When Au7Sn [No. 12] is calculated with DFT (r2SCAN), the bulk modulus is 133 GPa.
When HoPtAs [No. 194] is calculated with DFT (r2SCAN), the bulk modulus is 126 GPa.
When Y2ZrGa9 [No. 123] is calculated with DFT (r2SCAN), the bulk modulus is 82 GPa.
When Ba2(CO3)F2 [No. 60] is calculated with DFT (r2SCAN), the bulk modulus is 60 GPa.